Crystal & Symmetry & System & Theory & Remark & Substitution energy [eV] \\
\hline
L10 NiFe & P4/mmm & Mn substituting for Fe, 1 in 16 & SevenNet-l3i5 (machine-learned potential) & - & 0.12 \\
Ga3Al3N5P & Cm & C substituting for N (site 1 of 5), 1 in 15 & MACE-MPA-0 (machine-learned potential) & - & 1.81 \\
TiMoSe$_3$Te & P3m1 & P$_\text{Se}$ center (site 2 of 3), on 1 of 12 sublattice sites & DFT-LDA & doubtful: it includes the strain energy of another functional's geometry & 1.04 \\
LaIr & P6$_3$/mmc & Y$_\text{La}$ center, on 1 of 16 sublattice sites & r2SCAN meta-GGA & - & 0.03 \\
L12 Fe3Pt & Pm-3m & Li substituting for Fe, 1 in 24 & r2SCAN meta-GGA & doubtful: the cells may differ in a second way, such as a distortion that only some of them made, so their differences needn't come from the stated change & -0.26 \\
YSi3 & I4/mmm & Mn substituting for Y (17-fold site), 1 in 8 & PET-OMat-S (machine-learned potential) & - & 2.74 \\
LaCu$_2$Sb$_2$ & Cmme & Pb$_\text{Sb}$ center (5-fold site), on 1 of 12 sublattice sites & OFR2 & doubtful: it includes the strain energy of another functional's geometry & 0.68 \\
IrBiSe & P213 & Sn substituting for Bi, 1 in 8 & vdW-DF-cx & doubtful: it includes the strain energy of another functional's geometry & -0.08 \\
L12 Pd$_3$Sn & Pm$\bar{3}$m & Y$_\text{Sn}$ center, on 1 of 8 sublattice sites & WC & doubtful: it includes the strain energy of another functional's geometry & -1.27 \\
Sr$_5$Ge$_3$ & I4/mcm & Ga$_\text{Ge}$ center (8-fold site), on 1 of 12 sublattice sites & rVV10 & doubtful: it includes the strain energy of another functional's geometry & 0.78 \\
γ2-Mn$_5$Al$_8$ & - & Re$_\text{Mn}$ center (next to 6 Al and 6 Mn), on 1 of 10 sublattice sites & MACE-MPA-0 (machine-learned potential) & - & 0.13 \\
Mn$_2$Cr$_3$GaS$_8$ & R$\bar{3}$m & Fe$_\text{Mn}$ center, on 1 of 4 sublattice sites & r2SCAN meta-GGA & - & 1.39 \\
Y$_2$AuCuSi$_2$ & P$\bar{6}$m2 & Pt$_\text{Cu}$ center, on 1 of 4 sublattice sites & r2SCAN+rVV10 & - & -1.70 \\
Cu$_3$GaAl$_2$Se$_6$ & C2 & Sn$_\text{Al}$ center (site 1 of 3), on 1 of 8 sublattice sites & PET-OMat-S (machine-learned potential) & - & 1.88 \\
Pd2SeS3 & P21 & Te substituting for Se, 1 in 4 & r2SCAN+rVV10 & - & 0.22 \\
MgLaCoAl$_2$ & P4/mmm & Pt$_\text{Co}$ center, on 1 of 8 sublattice sites & r2SCAN meta-GGA & - & -1.47 \\
ZnSiN2 & I-42d & In substituting for Zn, 1 in 8 & GGA-PBEsol & - & 2.83 \\
AgNCO & P2$_1$/m & As$_\text{N}$ center, on 1 of 8 sublattice sites & PET-OMat-S+D3(BJ) (machine-learned potential) & - & 1.62 \\
InN & F-43m & Br substituting for N, 1 in 16 & SevenNet-l3i5+D3(BJ) (machine-learned potential) & - & -0.01 \\
As$_2$SSe$_2$ & P$\bar{1}$ & Sn$_\text{As}$ center (next to 3 Se), on 1 of 12 sublattice sites & rVV10 & - & -0.40 \\
Na2SrThTe4 & P2/m & Sb substituting for Te (next to 3 Na, 1 Sr and 2 Th), 1 in 16 & MACE-MPA-0 (machine-learned potential) & - & 1.63 \\
Al$_3$P$_2$As & P2$_1$ & Si$_\text{P}$ center (site 2 of 2), on 1 of 16 sublattice sites & r2SCAN+D3(BJ)-ATM & - & 2.93 \\
Ga$_7$N$_2$P$_3$As$_2$ & P1 & O$_\text{N}$ center (site 2 of 2), on 1 of 4 sublattice sites & HSE06 hybrid DFT & - & -1.73 \\
AcZn$_2$PN$_4$ & I$\bar{4}$2m & C$_\text{N}$ center, on 1 of 16 sublattice sites & r2SCAN+D3(BJ)-ATM & - & 3.06 \\